Simulation summary

amorphous Ga2O3 (a-Ga2O3), O atom (bonded to 3 Ga; 3.13 Å from the defect) at an O vacancy holding one H (charge -1; as H on metal; the missing O was bonded to 3 Ga; nearest metals Ga at 1.1 Å, Ga at 1.6 Å, Ga at 2.5 Å, Ga at 3.1 Å and Ga at 3.4 Å) | HSE06 on r2SCAN geometries (remark: such values missed their lab check; a learned potential made the glass; metals trap two of the electrons, and in HSE06 such forms are almost never as stable as charge +1) | ¹⁷O C_Q: 6.32 MHz
adlayer of WCp on W(110), 1.78 nm² cell | rev-vdW-DF2 (remark: not checked against measurements) | E_form per adsorbate (mean, 0.6 nm⁻², reference states W(s), CH4(g), H2(g)): 4.82 eV | E_form per adsorbate (mean, 1.7 nm⁻², reference states W(s), CH4(g), H2(g)): 4.33 eV | E_form per adsorbate (mean, 2.2 nm⁻², reference states W(s), CH4(g), H2(g)): 4.42 eV | E_form per adsorbate (mean, 2.8 nm⁻², reference states W(s), CH4(g), H2(g)): 4.45 eV | E_form per adsorbate (mean, 3.4 nm⁻², reference states W(s), CH4(g), H2(g)): 4.49 eV | E_form per adsorbate (mean, 3.9 nm⁻², reference states W(s), CH4(g), H2(g)): 4.69 eV
the reaction SiClI* → SiCl* + I* on Ni-terminated δ-Ni2Si(100) (axes b < a < c) | optB88-vdW//rev-vdW-DF2 (remark: the same calculation in rev-vdW-DF2 missed its lab check; an adsorbate has partly split; the saddle has no imaginary mode on a rigid slab) | forward barrier Ea,fwd, referenced to the adsorbed reactant: 0.39 eV
magnesium oxide (MgO), Sn_Mg center, in its lowest form at each charge | DD-r2SCAN (remark: not checked against measurements) | Ω_rel for q = +2 with EF at the valence-band maximum: 7.9 Å³ | relaxation volume in charge state +2 with the Fermi level at the conduction band minimum: 28.6 Å³ | strain derivative of the defect formation energy, dE_f/dε, for biaxial tension in the (001) plane, q = +2, EF at the VBM: -125 meV/% | formation energy change per unit tensile strain under [110] uniaxial stress, q = +2, EF at the valence band maximum: -58 meV/%
La5B2N6 (C2/m), r2SCAN structure, axes b < c < a | PBEsol + Boltzmann transport with a constant mean free path (remark: the same calculation in r2SCAN missed its lab check; so anisotropic that a polycrystal's value can lie far from the mean) | ordinary Hall coefficient R0 in the weak-field limit at 295 K, averaged over directions (negative for electron-like carriers): -17.7 ×10⁻¹⁰ m³/C
gaseous MoO2F2, 10 Pa in 100 Pa of N2 | unimolecular rate theory on ωB97M(2)//PBE0-D3(BJ) (remark: the same calculation in ωB97M-V missed its lab check on main-group rates) | log10 of the upper limit to the total single-step unimolecular decomposition rate in s⁻¹ at 100 °C: -58.7 | log10 of the upper limit to the total single-step unimolecular decomposition rate in s⁻¹ at 200 °C: -42.9 | log10 of the upper limit to the total single-step unimolecular decomposition rate in s⁻¹ at 300 °C: -32.7 | log10 of the upper limit to the total single-step unimolecular decomposition rate in s⁻¹ at 400 °C: -25.7
IGZO (InGaZnO4) (P2/m), Zn_In center, Ga and Zn ordered in rows, charge 0, spin 1/2, on the In site with 6 O at a mean 2.19 Å, about C2h symmetry, nucleus: O with 2 Ga at 1.90 Å and 1 Zn at 2.00 Å, 3.01 Å from the atom with the most spin, mean of 4 alike | HSE06 | ¹⁷O principal hyperfine coupling constant (smallest in magnitude): 1.22 MHz | intermediate-magnitude principal value of the ¹⁷O hyperfine tensor: 1.28 MHz | principal component of A(¹⁷O) with the largest absolute value: -5.81 MHz | core spin-polarisation contribution to A_iso(¹⁷O): 1.96 MHz
a-InGaZnO (In:Ga:Zn = 2:2:1), O atom (bonded to 2 Ga and 1 Zn at 1.86 to 2.13 Å), defect-free, quenched sample 2 | r2SCAN (remark: such values missed their lab check; a learned potential made the glass) | ¹⁷O C_Q: 4.67 MHz | quadrupole asymmetry parameter η: 0.57
hexagonal lanthanum oxide (P-3m1), Ce_La center | HSE06 (remark: a further charge may be stable; not checked against measurements) | max. stable charge state q: 1 e
a-InGaZnO (In:Ga:Zn = 5:1:6), O atom (neighbours Zn at 2.01 Å (which has 4 O), Zn at 2.04 Å (4 O), In at 2.09 Å (5 O), In at 2.12 Å (6 O)), defect-free, quenched sample 4, 1 eV broadening, energy scale calibrated to ZnO's measured peak | r2SCAN with a full core hole (remark: not checked against measurements; a learned potential made the glass) | O K-edge XANES peak height (absolute cross section, peak 1 of 3): 0.95 Mb | σ_peak (O K-edge, 2nd of 3 peaks): 0.71 Mb | O K-edge absorption cross section at the 3rd of 3 peaks: 0.45 Mb
W–Os pair (neutral atoms, isolated), lowest electronic state found, positive if the Os end is positive | scalar-relativistic r2SCAN | dipole moment at a separation of 1 Å: -1.42 D | dipole moment at a separation of 1.1 Å: -1.45 D | dipole moment at a separation of 1.2 Å: -1.06 D | dipole moment at a separation of 1.3 Å: -0.80 D | dipole moment at a separation of 1.4 Å: -0.66 D | dipole moment at a separation of 1.5 Å: -0.65 D
gas-phase dissociative ionization e⁻ + Fe(C4H6) → Fe + 1,3-C4H6⁺ + 2 e⁻, ligand: butadiene | PBE0-D3(BJ)//ωB97X-D3(BJ) (remark: not checked against measurements) | Eth (thermochemical, 0 K): 9.86 eV